First-principles data

Task: estimate the PET-OMat-S (machine-learned potential) result for Mg2HfZrN4 (P2/m).
Answer: bulk modulus 175 GPa